{"compound": "NiCu2Al", "space_group": "#216", "system": "(110) surface, 10.1 Å film", "method": "DFT-PBEsol", "mean distance to the nearest neighbour [Å]": 2.430, "distance between the film's outermost nuclei [Å]": 8.247, "shortest distance between two atoms [Å]": 2.390}